First-principles data

r2SCAN-D4//ωB97X-D3(BJ) run on the gas-phase dissociation GaMeBr2 → GaBr2 + CH3 (remark: not checked against measurements) finished: bond dissociation energy at 0 K = 2.86 eV
CCSD(T)//ωB97X-D3(BJ) run on gas-phase EI fragmentation GaBr₃(CO) + e⁻ → [GaBr₂(CO)]⁺ + Br + 2e⁻ (remark: not checked against measurements) finished: thermochemical threshold energy at 0 K = 10.88 eV
r2SCAN+rVV10 run on a free-standing (-111) film of 5 cation layers cut from monoclinic (P21/c) Hf0.5Zr0.5O2, Hf and Zr in alternate planes, with 1 H2O taken up on each face per 44 Å² cell (remark: not checked against measurements; sensitive to the arrangement of H) finished: spacing between cation layers 1 and 2 (counted from the face with the higher vacuum level) = 3.159 Å, spacing between cation layers 2 and 3 (counted from the face with the higher vacuum level) = 3.162 Å, spacing between cation layers 3 and 4 (counted from the face with the higher vacuum level) = 3.161 Å, spacing between cation layers 4 and 5 (counted from the face with the higher vacuum level) = 3.156 Å
r2SCAN meta-GGA run on Re (space group P6₃/mmc), nickel diffusion via vacancies, replacing rhenium, with a rhenium-site vacancy as its partner finished: Bader charge of Ni (in the lowest state) = -0.19 e, magnetic moment of Ni (in the lowest state) = 0.0 μB, relaxation volume (in the lowest state) = -8.6 Å³, shortest Ni-Re distance (in the lowest state) = 2.69 Å
transition-state theory with Eckart tunneling on PBE0-D3(BJ)//ωB97X-D3(BJ) run on exchange reaction MoOF₄(g) + Al(CH₃)₃(g) → MoO(CH₃)F₃(g) + Al(CH₃)₂F(g) (remark: not checked against measurements; overstated, as the saddle lies below the reactants) finished: log10 of the rate constant in cm³ molecule⁻¹ s⁻¹ (100 °C, high-pressure limit) = -9.5, log10 of the rate constant in cm³ molecule⁻¹ s⁻¹ (200 °C, high-pressure limit) = -9.7, log10 of the rate constant in cm³ molecule⁻¹ s⁻¹ (300 °C, high-pressure limit) = -10.4, log10 of the rate constant in cm³ molecule⁻¹ s⁻¹ (400 °C, high-pressure limit) = -10.9
PW6B95-D3(BJ)//ωB97X-D3(BJ) run on gas-phase ligand exchange Ni(CH2CHCH2)Cp + AlH3 → NiH(CH2CHCH2) + AlH2Cp (remark: not checked against measurements) finished: reaction enthalpy at 298 K = 108.7 kJ/mol
optB88-vdW//r2SCAN+rVV10 run on bare Cu(111), reaction Hf(NMe2)4 → Hf(NMe2)3* + NMe2* (Hf(NMe2)4 = tetrakis(dimethylamido)hafnium) at a full inhibitor layer of 2,2,6,6-tetramethyl-3,5-heptanedione (enol) (bound by Hthd → C11H19O2* + ½ H2; 1.3 per nm²), 1.48 nm² cell (remark: not checked against measurements; the inhibitors move aside, over an unknown barrier) finished: reaction energy (from the separated reactants to the adsorbed products) = 0.41 eV
transition-state theory on optB88-vdW//r2SCAN+rVV10 run on amorphous HfO2 with 6.7 OH per nm², reaction C3H9Si* + H2O → C3H10OSi + H* at a full inhibitor layer of hexamethyldisilazane (bound by SiMe3(NHSiMe3) + H* → SiC3H9* + SiC3H11N; 2.5 per nm²), 1.19 nm² cell, gas at 10 Pa (remark: r2SCAN+rVV10 missed its lab check on layers' densities and losses; one patch of a glass that a learned potential made; with estimated vibrations) finished: log10 of the net rate per site in s⁻¹, ignoring competing reactions (150 °C) = -13.9, log10 of the net rate per site in s⁻¹, ignoring competing reactions (250 °C) = -11.1, log10 of the net rate per site in s⁻¹, ignoring competing reactions (350 °C) = -9.3, log10 of the net rate per site in s⁻¹, ignoring competing reactions (450 °C) = -7.9